First-principles data

Formula & Space group & Method & Calculated lowest direct bandgap [eV] \\
\hline
Ag$_2$TlPO$_4$ & No. 121 & DFT-HSE06 & 3.378 \\